Calculated properties

At the PBEsol level, Sb4Si3O12 in I-43d, cubic (remark: doubtful) shows a calculated minimum vertical band gap of 3.971 eV. According to RPBE, L12 Fe3Pd in Pm-3m has a magnetization M of 2.1 μB per atom.